Computed values

According to r2SCAN+rVV10, tetragonal Hf0.5Zr0.5O2 (P42/nmc) whose cation sites are 6.25% La and 6.25% Ga and whose O sites are 3.12% vacant for charge compensation (stress-free, one quasi-random Hf14Zr14La2Ga2O62 cell) (remark: this method missed its lab check) has an energy relative to the polar orthorhombic Pca2_1 phase of -22.7 meV per formula unit. According to a collision-limit estimate on ωB97M-V//PBE0-D3(BJ), the gas-phase reaction RuCl → Ru + Cl (remark: not checked against measurements; unsure, as CCSD(T) disagrees; spin-orbit coupling is treated only roughly) has a log10(k∞,max/s⁻¹) at 200 °C of -25.7, a log10(k∞,max/s⁻¹) at 300 °C of -18.6 and a log10(k∞,max/s⁻¹) at 400 °C of -13.6. At the r2SCAN + spin-orbit coupling + Boltzmann transport with a constant mean free path level, La3Tl5 in Cmcm (r2SCAN structure, axes b < a < c) (remark: the same calculation in r2SCAN missed its lab check) shows a Hall carrier density at 295 K from the absolute value of the average Hall coefficient of 1.13 ×10²² cm⁻³ and a Hall mobility μH at 295 K per nanometer of mean free path of 1.41 cm²/(V s). According to harmonic transition-state theory on optB88-vdW//rev-vdW-DF2, CH2NH* → CH2* + NH* on the Ni/Si-terminated NiSi(010) surface (b < a < c) (remark: the same calculation in rev-vdW-DF2 missed its lab check on barriers) has a base-10 logarithm of the forward reaction rate constant in s⁻¹ at 200 °C of -3.0, a base-10 logarithm of the forward reaction rate constant in s⁻¹ at 300 °C of -0.1, a base-10 logarithm of the forward reaction rate constant in s⁻¹ at 400 °C of 2.0, a log10 of the site-normalized backward rate constant in s⁻¹ at unit coverages, 300 °C of -6.2 and a log10 of the reactive sticking coefficient at 300 °C of 0.0. According to HSE06 ΔSCF, a Si atom (bonded to 4 O at 1.59 to 1.66 Å; 2.4 Å into the amorphous SiO2 from the Si/SiO2 interface at the channel's lower face) in a stack of Al2O3/SiO2 on Si(001) (remark: atoms' shifts narrowly missed their lab check; one small model of the interface; the frozen core made Si's shifts 12% too large in test molecules; includes this model's interface dipole) has a Si 2p chemical shift from the average binding energy in the bulk-like region of the elemental Si of 4.08 eV. At the PBEsol on r2SCAN geometries level, Ag migration by the vacancy mechanism in MoSi2 in I4/mmm (on Mo's site, paired with a vacancy of Mo) (remark: not checked against measurements; an upper bound; activation energies built on it missed their lab check) shows a barrier to migration parallel to the (001) plane of 6.37 eV and an upper bound on the barrier to 3D long-range migration, Em of 7.50 eV. According to hybrid DFT (HSE06), Li in an interstitial position in quartz (silicon dioxide) in P3221, No. 154 (charge 0, spin 1/2, about C1 symmetry, nucleus: O with 2 Si at 1.61 to 1.63 Å, 3.29 Å from the atom with the most spin) (remark: this charge is never the stable one; its structure isn't quite that of the measured centre) has a ¹⁷O Fermi contact term of -14.3 MHz, a ¹⁷O dipolar hyperfine coupling T (A∥ = a_iso + 2T) of -2.07 MHz, an eQV_zz/h at the ¹⁷O nucleus of -5.55 MHz, a ηQ of 0.19, an integrated spin magnetization in the atom's Voronoi volume of 0.027 electrons and a local s-channel spin population (PAW-sphere projection) of 0.002 electrons. According to DFT (PBEsol), the band of the C-C stretch of CH bonded to two C (mixed with the bend of CH bonded to two C; skeletal bend at CH bonded to two C; the 3rd highest in wavenumber of 3 such; one mode per cell) at the reacting site after the step OH* + aniline → NHPh* + H2O on hydroxyl-terminated monoclinic HfO2(-111) with 2.3 terminal and 2.3 bridged OH per nm² (1.3 nm² cell) (remark: not checked against measurements; the product may have lower forms) has an integrated IR absorption intensity per cell, polarised along the surface normal of 0.9 km/mol. At the DFT (r2SCAN) level, Si replacing As next to S replacing As in zinc-blende gallium(III) arsenide in F-43m, No. 216 (charge 0, Cs symmetry, local vibrational mode: the 3rd highest of 3, mainly a stretch of Ga-Si) shows a ν_harm of 381 cm^-1, a harmonic wavenumber for a supercell of 64 lattice sites with single-k-point sampling of 384 cm^-1 and a harmonic frequency with the defect's ²⁸Si replaced by ³⁰Si of 371 cm^-1. At the r2SCAN+rVV10 level, Sb replacing S in hexagonal cadmium sulphide (remark: the spin is unsure) shows a number of unpaired electrons in the +3 charge state of 0.0, a number of unpaired electrons in the 0 charge state of 1 and a number of unpaired electrons in the -1 charge state of 0.0. According to r2SCAN+rVV10, an individual Rh atom on an uncovered TiC(100) substrate (unreacted with the surface) (remark: this method missed its lab check) has a binding energy relative to the free atom (positive = bound) of 4.16 eV. At the hybrid DFT (HSE06) level, a 2H-filled V_O in a-InGaZnO4 (cooled at 270 K/ps) (mean over sites, Fermi level at the conduction band minimum, against ½O2 and ½H2) (remark: a learned potential made the glass; not checked against measurements) shows a defect formation energy, q = +2 of 2.59 eV and a defect formation energy, q = 0 of 3.63 eV. According to LAK on r2SCAN geometries, an O atom (bonded to 3 In; 3.02 Å from the defect) at an O vacancy holding two H (charge 0; as two H on metals; the missing O was bonded to 1 In, 1 Ga and 1 Zn; nearest metals Zn at 1.9 Å, Ga at 1.9 Å, In at 2.3 Å, Zn at 3.4 Å and Zn at 3.5 Å) in amorphous In-Ga-Zn-O (In:Ga:Zn = 5:1:6) (remark: such values missed their lab check; a learned potential made the glass) has a ¹⁷O quadrupole coupling C_Q (eQV_zz/h) of 3.03 MHz. At the RPBE//rev-vdW-DF2 level, an adlayer of C6H6 on Si-terminated C54-TiSi2(111) (1.82 nm² cell) (remark: not checked against measurements; at best metastable in rev-vdW-DF2; lies above a mixture of thinner and denser layers in rev-vdW-DF2) shows an integral adsorption energy per adsorbate at 2.8 nm⁻² (negative if bound) of 0.59 eV. At the r2SCAN+rVV10 level, an inhibitor layer of 1,3-dimethylimidazol-2-ylidene (bound by IMe → C5H7N2* + ½ H2) on bare Cu(111) (1.48 nm² cell, 0.7 molecules per nm²) shows an average carbon–copper distance for the bonds that attach the adsorbate to the surface of 1.96 Å, a mean Q_Bader of a molecule's largest adsorbed fragment of -0.19 e and a dipole moment change per cell with respect to the uninhibited surface (positive end outward = positive) of 0.92 e Å. According to PBEsol + harmonic transition-state theory on rescaled r2SCAN geometries and vibrations, interstitial P diffusion in titanium aluminide in P4/mmm, No. 123 (in the fastest direction, along [001], under 1 bar of P2, as if the solution stayed dilute and no compound formed) (remark: not checked against measurements; run without spin, though r2SCAN would give the crystal moments; beyond the dilute limit, so only a formal value) has a log10 P (permeability in atoms/m/s, T = 100 °C) of 1.0. At the DD-PBE0 on HSE06 geometries level, vanadium in an interstitial position in c-silicon (charge +2, spin 3/2, about Td symmetry, nucleus: Si with 4 Si at 2.35 to 2.36 Å, 4.53 Å from the atom with the most spin, mean of 12 alike) shows an integrated spin magnetization in the atom's Voronoi volume of 0.000 electrons. According to optB88-vdW//rev-vdW-DF2, the reaction Ni(EtCp)2(g) + 2 SiH4(g) → NiSi2(s) + 2 EtCpH(g) + 3 H2(g) (EtCpH: 1-ethylcyclopentadiene) (remark: this method missed its lab check, putting depositions too far uphill) has an electronic energy of reaction of -2.01 eV, a Gibbs free energy change at 200 °C for gaseous reactants and products each at 1 bar of -3.03 eV, a Gibbs free energy change at 300 °C for gaseous reactants and products each at 1 bar of -3.24 eV and a Gibbs free energy change at 400 °C for gaseous reactants and products each at 1 bar of -3.47 eV. According to r2SCAN+rVV10//rev-vdW-DF2, the reaction NO* → N* + O* on Si-terminated tetragonal WSi2(112) (remark: not checked against measurements; the surface itself rearranges) has an energy change of the surface reaction, each species adsorbed on its own of -2.85 eV. At the PBEsol + Boltzmann transport with a constant mean free path level, tetragonal titanium beryllide (r2SCAN structure) (remark: the same calculation in r2SCAN missed its lab check; so anisotropic that a polycrystal's value can lie far from the mean) shows a low-field ordinary Hall constant at 295 K for a field applied along the a direction (positive if hole-like) of 1.23 ×10⁻¹⁰ m³/C, a low-field ordinary Hall coeff. (295 K, B ∥ c, n-type negative) of 6.08 ×10⁻¹⁰ m³/C and a directional mean of the ordinary Hall coefficient for ωcτ ≪ 1 at 295 K (RH < 0 for electrons) of 2.85 ×10⁻¹⁰ m³/C. At the hybrid DFT (HSE06) level, P replacing Al in wurtzite aluminum nitride in P63mc, No. 186 (in its lowest form at each charge) (remark: not checked against measurements) shows a lowest principal value of the defect elastic dipole, q = -2, Fermi energy at the valence-band maximum (expansion positive) of 9.5 eV, an intermediate principal value of the force dipole tensor (elastic dipole, positive for dilation of the crystal) in the -2 charge state, EF at the valence band top of 13.1 eV and an elastic dipole tensor, max. principal value (q = -2, EF at VBM, > 0 for expansion) of 23.7 eV. According to rev-vdW-DF2 on r2SCAN+rVV10 geometries, one NH3 molecule in Si32C16O48H32 model of organosilicate glass (SiCOH) in which one bridge in four is CH2 (remark: not checked against measurements; the glass is a bond-switching model; in some cells a lower path may be missing, or the top is approximate, as no saddle converged, or what the saddle joins is unconfirmed) has an activation energy for permeation, from the gas phase to the top of the easiest path through the glass (median of 5 cells) of 0.45 eV and an overall diffusion barrier along the optimal minimum-energy path (MEP) through the glass, referenced to the lowest-energy site (5-cell median) of 0.91 eV. According to transition-state theory on rev-vdW-DF2//r2SCAN+rVV10, the reaction Hf(NMe2)4 → Hf(NMe2)3* + NMe2* (Hf(NMe2)4 = tetrakis(dimethylamido)hafnium) at a full inhibitor layer of butanal (bound by butanal → C4H7O* + ½ H2; 4.0 per nm²) on bare W(110) (1.48 nm² cell, gas at 10 Pa) (remark: not checked against measurements; a higher saddle may lie on the way; the inhibitors move aside, over an unknown barrier; with estimated vibrations) has a lg(r_net / s⁻¹) per site, competing pathways excluded, T = 150 °C of -41.2, a lg(r_net / s⁻¹) per site, competing pathways excluded, T = 250 °C of -34.7 and a lg(r_net / s⁻¹) per site, competing pathways excluded, T = 350 °C of -30.2. According to harmonic transition-state theory on RPBE//rev-vdW-DF2, O-O bond scission in adsorbed O2 to give 2 O* on Ir(111) precovered by 9.7 O nm⁻² (1.03 nm² cell) (remark: the barrier may be too high, as the path starts above the reactants' lowest state; the layer rearranges into a higher form than its reference, and a lower one may exist; the search may have missed a lower arrangement of the layer) has a log10 of the site-normalized backward rate constant in s⁻¹ at unit coverages, 300 °C of 2.5. According to transition-state theory on optB88-vdW//r2SCAN+rVV10, the reaction O-H* + MoO2Br2 → O-MoO2Br* + HBr on hydroxylated monoclinic ZrO2(-111), with 4.5 bridging OH per nm² (1.33 nm² cell, gas at 10 Pa) (remark: r2SCAN+rVV10 missed its lab check on sticking probabilities; includes a rearrangement of the surface; the adsorbed molecule has a nearly broken bond; with estimated vibrations) has a kB T² d ln k/dT for the reaction from the adsorbed state at 250 °C of 0.44 eV and a log10(k/s⁻¹) from the adsorbed state at 250 °C of 7.5. According to ωB97M-V//ωB97X-D3(BJ), the vapor-phase ligand metathesis of WOCl4 with Si2H6 giving WH(O)Cl3 and SiH3SiH2Cl (remark: not checked against measurements) has a molar reaction enthalpy ΔrH at T = 298 K of -15.4 kJ/mol, a ΔG of reaction at 100 °C and 1 bar of -28.0 kJ/mol, a ΔG of reaction at 200 °C and 1 bar of -31.2 kJ/mol, a ΔG of reaction at 300 °C and 1 bar of -34.4 kJ/mol and a ΔG of reaction at 400 °C and 1 bar of -37.5 kJ/mol. At the rev-vdW-DF2 level, an ordered monolayer of the carboxylic acid C3H6O2 (R-COOH → RCOO* + ½ H2, R = ethyl) on clean TiN(100) surface (3.2 molecules per nm², 2 per cell) (remark: not checked against measurements) shows a per-molecule reaction energy ΔEr (from the uncoated surface and gaseous reactant, ΔEr < 0 favorable) of -2.35 eV, a monolayer formation energy per unit area from the uncoated surface and the gas (negative if favourable) of -7.5 eV/nm² and a surface work function prior to functionalisation of 3.18 eV. According to r2SCAN+rVV10//rev-vdW-DF2, *CH3C(C)C(CH3)O → *CH3C(C)C(CH2)O + *H over Ru(0001) (remark: not checked against measurements) has an energy change of the surface reaction, each species adsorbed on its own of -0.34 eV. At the r2SCAN with HSE06 band edges level, Pd in an interstitial position in B4 zinc(II) oxide (remark: a lower state may be missing; a further charge may be stable; a charge may not be stable) shows a most positive stable charge of 3 e. According to RPBE-D3//r2SCAN+rVV10, O3 adsorbed on a-Si2N2O (1.7 NH2 nm⁻², 3.4 OH nm⁻², 3.4 NH nm⁻²) (coverage 0.85 per nm², reacted: split into O2 (on Si) and NOH2 (with NH2 from the surface, unbound), 1 O-O bond opened) (remark: not checked against measurements; one small patch, and a learned potential made the glass; the surface is metastable, as it has a lower form; other products may be lower) has a reaction energy for chemisorption from the gas, with reaction at the surface (negative = exothermic) of -1.41 eV. According to RPBE, interstitial N at the coincidence interface of Al3Sc(111) with N-terminated TiN(111) (one solute atom per 0.87 nm², matched at 1:4 surface cells, rotated by 0°, TiN strained by -3.4% and -3.4%) (remark: the same calculation in r2SCAN missed its lab check; an idealized interface, with no sites tried inside the TiN; the conductor would break within itself first) has a change in Griffith work of interfacial separation per solute atom (Rice-Wang, negative if embrittling), solute on the TiN fracture surface of 0.31 eV. According to hybrid DFT (HSE06), V_O defect in amorphous In-Ga-Zn oxide, In/Ga/Zn = 2/3/1 (mean over samples, Fermi level at the conduction band minimum, against ½O2) (remark: a learned potential made the glass; not checked against measurements) has a site-minimum formation energy, charge +2 of 2.10 eV and a site-minimum formation energy, charge 0 of 2.46 eV.